crystal & space group & system & functional & remark & result \\
\hline
amorphous InGaZnO4 (cooled at 3 K/ps) & - & O atom (bonded to 3 In and 1 Zn; 3.05 Å from the defect) at an O vacancy (charge 0; the missing O was bonded to 1 In, 1 Ga and 2 Zn; nearest metals Ga at 1.5 Å, Zn at 1.5 Å, In at 2.2 Å, Zn at 2.5 Å and Zn at 3.6 Å) & HSE06 on r2SCAN geometries & such values missed their lab check; a learned potential made the glass; the sign means little, as η is near 1 & ¹⁷O NMR quadrupolar coupling parameter C_Q -1.51 MHz \\
cobalt monosilicide & P2$_{1}$3 & Al$_{\mathrm{Si}}$ & RPBE & not checked against measurements & ΔE$_{f}$ relative to the most stable Al site (Co-rich limit set by E$_{f}$ = 0 for a native defect) 0.00 eV; ΔE$_{f}$ relative to the most stable Al site (Si-rich limit set by E$_{f}$ = 0 for a native defect) 0.00 eV; relative formation energy of Al (most stable site = 0) at chemical potentials midway between the two limits 0.00 eV \\
polar orthorhombic (Pca21) ZrO2 with N on 1.56% of the anion sites and F on 1.56% of the anion sites & - & stress-free, Zr32O62NF cell & PBEsol & not checked against measurements & direction-averaged optical permittivity 5.54 \\
adsorbed TaI$_{5}$ + adsorbed Al → adsorbed TaI$_{4}$ + adsorbed AlI on Al-terminated Al$_{3}$Ta(110) & - & - & optB88-vdW//rev-vdW-DF2 & this method puts whole depositions too far uphill; the surface itself rearranges & reaction energy with each species adsorbed separately -1.01 eV \\